First-principles data

hybrid DFT (HSE06) run on Hf2WAl2Ga (C2/m) finished: atomic volume = 17.3 Å³ per atom
r2SCAN+D3(BJ) run on NbW4S10 (Cm) finished: atomic volume = 18.1 Å³ per atom
DFT (r2SCAN) run on Cu3Ru3Ir2 (P-3m1) finished: atomic volume = 13.2 Å³ per atom
SevenNet-l3i5+D3(BJ) (machine-learned potential) run on BaPbTiSnO6 (Pmmm) finished: atomic volume = 13.4 Å³ per atom
DFT (PBEsol) run on Mg6In2N (Fm-3m) finished: atomic volume = 19.1 Å³ per atom
PET-OMat-S (machine-learned potential) run on TaNb2Al9 (C2/m) finished: atomic volume = 16.0 Å³ per atom
DFT (r2SCAN) run on WRu5 (P-62m) finished: atomic volume = 13.9 Å³ per atom
DFT (PBEsol) run on WNi2Si3 (Pmc21) finished: atomic volume = 12.7 Å³ per atom